RbLi2SbBr6 in R-3, No. 148, (0001) plane strained biaxially by +0.8% by PET-MAD-S 1.6 (machine-learned potential) → E(ε) − E(0) 0.416 meV atom⁻¹, average in-plane normal stress (+ tensile, − compressive) 0.246 GPa
InGa6P7 in R3m, No. 160, (0001) plane strained biaxially by -2% by GFN1-xTB (tight binding) → E(ε) − E(0) 8.864 meV atom⁻¹, average in-plane normal stress (+ tensile, − compressive) -3.213 GPa
Sr2SSe in P4/mmm, No. 123, -2.25% biaxial strain in (110), no Poisson relaxation by r²SCAN → E(ε) − E(0) 13.45 meV atom⁻¹, average in-plane normal stress (+ tensile, − compressive) -3.357 GPa
MgAs2O6 in P-31m, No. 162, uniaxially strained by -2.4% along [11-20], zero transverse strain by HSE (remark: doubtful: two programs disagree under PBEsol) → E(ε) − E(0) 7.252 meV atom⁻¹